Task: estimate the DFT (PBE) result for delafossite PdCoO2 (remark: doubtful).
Answer: N(E) within ~0.2 eV of EF 0.206 states/eV per atom